DFT results

Crystal; Symmetry; Case; Theory; Remark; Result
dipolar dissociation (DD) channel e⁻ + SiH₂(OH) → [OH]⁻ + [SiH₂]⁺ + e⁻ (gas phase); -; -; r²SCAN-D4//ωB97X-D3(BJ); not checked against measurements; thermochemical threshold at 0 K 11.73 eV
free-standing Hf₀.₅Zr₀.₅O₂ slab (parent phase: polar orthorhombic Pca21, orientation: (111), cation layers: 5); -; polar c axis, layer-by-layer Hf/Zr ordering, 5 adsorbed H₂O per face per 45 Å² surface unit cell; one-shot HSE06 on r²SCAN+rVV10 orbitals and geometries; "this method missed its lab check; some molecules are loosely bound and turn easily; sensitive to the arrangement of H; the k-mesh can miss a band edge"; "ionisation potential from the bulk valence band maximum at the positively polarised face 5.35 eV; bulk-referenced IP on the negative side of the polarization 7.96 eV"
amorphous SiO₂ with a surface Si-CH₃ density of 4.1 nm⁻²; -; "C atom (in a molecule with no bond to the surface; bonded to H, 2 C and Hf; one of 8 alike) of intact adsorbed Hf(MeCp)2Me(OMe), θ = 0.69 nm⁻²"; PBEsol ΔSCF on r²SCAN+rVV10 geometries; "its lab check passed, but had no case like this; one small patch, and a learned potential made the glass"; BE(C 1s) relative to E_vac of the surface prior to adsorption (single-line experimental calibration) 288.91 eV
bare, unpassivated amorphous InGaZnO₄; -; "N atom (in C6H18N3Ti; bonded to 2 C and Ti, and to Zn of the surface; one of 2 alike) of reacted Ti(NMe2)4 (split into C6H18N3Ti (on O and Zn) and C2H6N (on Ga)), θ = 0.86 nm⁻²"; PBEsol ΔSCF on r²SCAN+rVV10 geometries; "not checked against measurements; one small patch, and a learned potential made the glass; other products may be lower"; N 1s core-level shift with respect to N bound to 2 C and Ti in gaseous Ti(NMe2)4 1.75 eV
CHF₃ adsorbed at the hydroxylated (001) surface of anatase TiO₂, with a terminal OH density of 4.7 nm⁻²; -; 0.78 intact molecules per nm²; RPBE-D3//r²SCAN+rVV10; "not checked against measurements; the real surface's reconstruction is left out"; binding energy to the surface (negative if bound) -0.27 eV
gas-phase reaction Al(iBu)3 + HF → Al(iBu)2F + isobutane; -; -; transition-state theory on CCSD(T)//PBE0-D3(BJ); "not checked against measurements; the reactants first form a complex; the barrier from the reactants' complex may be much higher"; "lg(k′/s⁻¹) at 200 °C and 100 Pa coreactant partial pressure, pseudo-first-order 5.0; lg(k′/s⁻¹) at 300 °C and 100 Pa coreactant partial pressure, pseudo-first-order 4.6; lg(k′/s⁻¹) at 400 °C and 100 Pa coreactant partial pressure, pseudo-first-order 4.4"
an isolated pair of neutral Co and Se atoms; -; lowest electronic state found, relative to the separate atoms; scalar-relativistic Hartree-Fock; not checked against measurements; "pair potential V(r) at r = 0.25 Å 9486.4 eV; pair potential V(r) at r = 0.3 Å 6229.9 eV; pair potential V(r) at r = 0.35 Å 4193.9 eV; pair potential V(r) at r = 0.4 Å 2839.7 eV; pair potential V(r) at r = 0.45 Å 1994.3 eV; pair potential V(r) at r = 0.5 Å 1451.5 eV"
free pair of neutral nickel and platinum atoms; -; lowest electronic state found, head-on collision, vs. center-of-mass energy; scalar-relativistic MP2; "not checked against measurements; lacks spin-orbit coupling, which matters here"; "distance of closest approach at 30 eV 1.320 Å; distance of closest approach at 100 eV 1.085 Å"
amorphous Ga-Zn oxide (Ga:Zn = 5:1); -; "O atom (bonded to 3 Ga; 3.06 Å from the defect) at interstitial H (charge -1; as H on metal; nearest metals Ga at 1.6 Å, Ga at 2.4 Å, Ga at 2.9 Å, Ga at 3.0 Å and Zn at 3.1 Å)"; HSE06 on r²SCAN geometries; "such values missed their lab check; a learned potential made the glass; usually not the lowest form at this charge"; ¹⁷O QCC (C_Q) 3.07 MHz
a-InGaZnO (In:Ga:Zn = 2:1:2); -; O atom (neighbours Ga at 2.01 Å (which has 6 O), In at 2.17 Å (6 O), Zn at 2.22 Å (5 O), In at 2.26 Å (5 O)), defect-free quenched configuration #4, spectral broadening 1 eV, measured ZnO peak used as the energy calibration standard; r²SCAN with half a core hole; "such values missed their lab check; a learned potential made the glass"; "onset energy of the oxygen K-edge NEXAFS spectrum at the 0.25 Mb level 531.24 eV; spectral centroid E_c of the oxygen K-edge absorption in the range 528 to 548 eV 538.42 eV; O K-edge NEXAFS peak position (1st of 3) 534.8 eV; O K-edge absorption peak energy (2nd of 3 peaks) 539.4 eV; oxygen K-edge NEXAFS peak position (3rd peak out of 3) 545.7 eV"
a-InGaZnO (In:Ga:Zn = 3:1:2); -; "O atom (bonded to 1 In, 1 Ga and 1 Zn; 2.72 Å from the defect) at an O vacancy holding one H (charge -1; as H on metal; the missing O was bonded to 3 In and 1 Zn; nearest metals In at 1.7 Å, In at 2.1 Å, In at 2.5 Å, In at 2.7 Å and Zn at 3.7 Å)"; r2SCAN; "such values missed their lab check; a learned potential made the glass; it may ionize in a larger cell; metals trap two of the electrons, and in HSE06 such forms are almost never as stable as charge +1"; "¹⁷O QCC (C_Q) 5.53 MHz; asymmetry parameter of the nuclear quadrupole interaction 0.72"
bare ruthenium(0001); -; "reaction RuCp2 → C10H9Ru* + H* (by C-H scission; RuCp2 = bis(cyclopentadienyl)ruthenium) at a full inhibitor layer of aniline (bound by aniline → C6H6N* + ½ H2; 1.9 per nm²), less one molecule per cell,, A = 1.57 nm², P = 10 Pa"; transition-state theory on optB88-vdW//r²SCAN+rVV10; "not checked against measurements; with estimated vibrations"; "activation energy for reaction out of the adsorbed state from the Arrhenius equation at 250 °C 0.81 eV; log10 of the rate constant from the adsorbed state in s⁻¹ at 250 °C 5.3; log10(k_rev/s⁻¹) at 250 °C 8.0; log10 of the reactive sticking probability at 250 °C 0.0"
Sn_Ga-H complex near the a-HfO₂/a-InGaZnO₄ interface; -; a-InGaZnO₄ side of interface 1, d = 2.9 Å; r2SCAN; "one site in one model; shallow levels aren't counted"; stable charge q between the valence and conduction band edges of a-InGaZnO₄ 2 e
sinoite (Si₂N₂O); -; Al dopant on a Si site (AlSi), overall spin moment 2 μB when the defect charge is +1, 1 μB when it is 0; HSE06; "from an extrapolated curve; such values missed their lab check"; "relaxation energy in charge state +1, from the equilibrium geometry of charge state 0 0.75 eV; Huang–Rhys factor on the q = +1 potential energy surface, starting from the q = 0 structure 11"
free-standing wurtzite (P6_3mc) GaN(112̄0) slab with 10 cation layers; -; pristine surface; r²SCAN+rVV10; "not checked against measurements; the k-mesh can miss a band edge"; mean electron affinity χ of the two faces, referenced to the bulk conduction band minimum 3.79 eV
oxygen vacancy in amorphous mixed In–Ga oxide, metal ratio In:Ga = 1:2; -; electron chemical potential at the CBM, ½O₂ as the reservoir; DD-PBE0; "a learned potential made the glass; not checked against measurements"; standard deviation of the site-dependent formation energy for the charge state q = +2 0.83 eV
free-standing ZrO₂ slab (parent phase: polar orthorhombic Pca21, orientation: (111), cation layers: 5); -; P along c, 1 Cl⁻ added to the P+ surface and 1 H⁺ to the P− surface per 46 Å²; PBEsol on r²SCAN+rVV10 geometries; "not checked against measurements; sensitive to the arrangement of H"; E_vac at the face with positive polarisation charge referenced to E_vac at the face with negative polarisation charge 1.21 eV
an O vacancy in amorphous Ga-Zn oxide (Ga:Zn = 1:1); -; 162-atom sample no. 4; r²SCAN + transition-state theory; "a learned potential made the glass; not checked against measurements; corrected for the glass's own relaxation"; "Arrhenius activation energy of the defect diffusivity (q = +2, 100–400 °C) 1.70 eV; log₁₀(D₀ / cm² s⁻¹) for charge state +2, 100–400 °C -1.8"
gas-phase dissociation (CH2SiCl2)2⁺ → C2H3Cl4Si2⁺ (SMILES Cl[Si]1(Cl)[CH][Si](Cl)(Cl)C1) (rearranged) + H; -; parent molecule: 1,1,3,3-tetrachloro-1,3-disilacyclobutane; ωB97M-V//ωB97X-D3(BJ); not checked against measurements; energy of dissociation at 0 K 2.89 eV
rutile TiO2 with 1 La for Ti and 1 F for O in 8 formula units; -; lowest arrangement found, stress-free, space group P1, the ideal rutile cell's axes a ≤ b; LDA; "the same calculation in r2SCAN+rVV10 missed its lab check; the rutile cell is partly reconstructed; the cell is polar, so this may be a frozen ferroelectric's response; undoped rutile TiO2 comes out much too soft"; "polar soft-mode frequency ω_SM along a 223 cm-1; soft phonon frequency for polarization along b 226 cm-1; frequency of the c-polarised soft phonon 123 cm-1; ratio of the soft-mode dielectric strength to the ionic permittivity along a 0.19; b-axis soft-mode contribution normalized to the b-axis ionic dielectric constant 0.14; proportion of the ionic dielectric response along c arising from the soft phonon 0.13"
O vacancy with 2 added F atoms near the amorphous Al₂O₃/amorphous InGaZnO₄ interface; -; a-Al₂O₃ side of interface 1, d = 2.0 Å; HSE06; "one site in one model; not checked against measurements"; binding energy of 2 F relative to free atoms (positive = bound), in charge state 0 before and after 10.26 eV
H-covered Si(001)-2×1; -; "reaction Sn (second layer) + Si (top layer) → Sn (top layer) + Si (second layer) (direct exchange between the top two layers; the two bonded atoms swap places directly, with no adatom or vacancy to help), 2.36 nm² cell"; transition-state theory on RPBE//r²SCAN+rVV10; not checked against measurements; "log10 of the rate constant in s⁻¹ at 400 °C -5.8; log10 of the rate constant in s⁻¹ at 600 °C -1.2; log10 of the rate constant in s⁻¹ at 800 °C 1.6; log10 of the rate constant in s⁻¹ at 1000 °C 3.6"
amorphous WO3 with 4.1 OH per nm² (a model of tungsten's native oxide); -; "bis(ethylcyclopentadienyl)ruthenium adsorbed on a full inhibitor layer of bis(dimethylamino)dimethylsilane (bound by SiMe2(NMe2)2 + 2 H* → SiC4H13N* + C2H7N; 2.0 per nm²), less one molecule per cell,, 1.46 nm² cell, gas at 10 Pa"; transition-state theory on HSE06-D3(BJ)//r²SCAN+rVV10; "not checked against measurements; one patch of a glass that a learned potential made; with estimated vibrations"; log10(θ) at adsorption-desorption equilibrium for the intact molecule, 250 °C, reactions ignored -3.7
the reaction BH2F* → BH2* + F* on Rh(211); -; -; RPBE//rev-vdW-DF2; not checked against measurements; Δ_rE for separately adsorbed species 0.63 eV
heavily Zr-doped In₂O₃ (Ia-3) with 3.12% substitution on the In sublattice (9.5×10²⁰ cm⁻³); -; ordered array of neutral impurities, 6 nearest-neighbor O, pure host's r2SCAN lattice, local symmetry 2, spin-orbit coupling neglected; r2SCAN; "not checked against measurements; another form is close in energy, and other methods may prefer it"; "Fermi velocity relative to that of the undoped band, corrected for supercell zone folding 0.97; band-unfolding weight on the Fermi surface 98 %; projection of the band onto Zr atoms at the Fermi surface 0.4 %; Fermi-surface band character from the original atom on the dopant site, before substitution 1.7 %"
trigonal Hg₃NbF₆; P3̄1m, no. 162; r2SCAN-optimized geometry; LAK + Boltzmann transport with a constant mean free path; "not checked against measurements; without dispersion, so weakly bound layers or chains may lie too far apart"; "transverse orbital magnetoresistance Δρ/ρ at Bλ = 100 T nm (averaged over three axes) 0.81 %; transverse orbital magnetoresistance Δρ/ρ at Bλ = 1000 T nm (averaged over three axes) 25 %; orbital magnetoresistance with field parallel to current (average of three axes, B times mean free path = 100 T nm) 0.14 %; orbital magnetoresistance with field parallel to current (average of three axes, B times mean free path = 1000 T nm) 1.7 %"
monoclinic HfO₂; -; Fe interstitial defect (Feᵢ), charge +2, spin 2, about Ci symmetry, nucleus: Fe with 4 O at 1.94 to 1.98 Å and 2 Hf at 2.54 Å, part of the defect and with the most spin; DD-PBE0 on HSE06 geometries; "transition-metal guests' couplings missed their lab check; the orbital term is left out, and may be large"; "isotropic ⁵⁷Fe hyperfine coupling constant A_iso -11.9 MHz; ⁵⁷Fe dipolar hyperfine parameter A_dip (A∥ = A_iso + 2A_dip) -5.24 MHz"
gas-phase dissociative ionization e⁻ + TeMe2 → TeMe + CH3⁺ + 2 e⁻; -; -; r²SCAN-D4//ωB97X-D3(BJ); not checked against measurements; thermochemical threshold at 0 K 12.17 eV
CHNH* dissociation to HCN* + H* on Si-terminated IrSi(011) (cell axes ordered b < a < c); -; -; rev-vdW-DF2; -; "N-H bond length in the transition state (breaking bond) 1.37 Å; ν_imag of the transition state (magnitude, slab frozen) 1364 cm-1; net adsorbate charge at the transition state from Bader analysis -0.77 e; ΔE_ZPE‡ for the forward reaction -0.21 eV"
sphalerite-structure AlN:Yb (33.3 at.% of cations); -; zero stress, one Al₃₂Yb₁₆N₄₈ special quasirandom structure (SQS); r²SCAN+rVV10; not checked against measurements; a lattice parameter 4.618 Å
(OH + H)/Si(100)-(2×1) (one pair per dimer, all OH on one side of the row); -; "O atom (in C7H6O; bonded to C, and to Si of the surface) of reacted benzaldehyde (inserted into a surface Si-Si bond), θ = 0.85 nm⁻²"; r²SCAN ΔSCF on r²SCAN+rVV10 geometries; "its lab check passed, but had no case like this; other products may be lower"; BE(O 1s) relative to E_vac of the surface prior to adsorption (single-line experimental calibration) 536.15 eV
amorphous In-Zn-O with In:Zn = 2:1; -; "Zn atom (bonded to 4 O; 3.20 Å from the defect) at interstitial H (charge +1; as a hydroxyl; nearest metals Zn at 2.4 Å, In at 2.7 Å, In at 2.7 Å, Zn at 2.8 Å and In at 2.9 Å)"; r2SCAN; "such values missed their lab check; a learned potential made the glass; includes a lasting rearrangement of the glass"; "electric quadrupole interaction constant C_Q(⁶⁷Zn) 24.7 MHz; asymmetry parameter of the nuclear quadrupole interaction 0.68"